Compound & Space group & Functional & Remark & Energy relative to the P422 ordering [meV per atom] \\
\hline
Ag3AuIn8 & I4122 & BEEF-vdW & doubtful: it includes the strain energy of another functional's geometry & 0.011 \\